Computed values

Calculations on IrCo2 intermetallic in Immm (+1.5% biaxial strain in the (010) plane) with GGA-PBE yield a longest distance from Co to its first shell of neighbours of 2.666 Å and a strain normal to the (010) plane of -1.415 %. Calculations on CoNiGe2 (cobalt nickel germanide) in Pmc21 with GGA-PBE yield a longest distance from Co to its first shell of neighbours of 2.890 Å.